compound; space group; case; theory; result; measured
SnGeS4; I41/a; -; r2SCAN+D3(BJ); calculated smallest direct gap 1.648 eV; -
orthorhombic PdAg2ZnAl4; Amm2, no. 38; -; PBEsol; density of states within about 0.2 eV of the Fermi level 0.238 states/eV per atom; -
chalcopyrite CuGaSe2; I-42d; (110) surface, 10.0 Å film; HSEsol; electron affinity 4.11 eV; CuGaSe2 (I-42d): electron affinity = 4 eV
monoclinic GeSiN2O; P21, no. 4; point defect B_Si, dopant: B, 16.7%; LAK; "net spin moment of the cell 1 μB; largest spin moment on one atom 0.331 μB"; -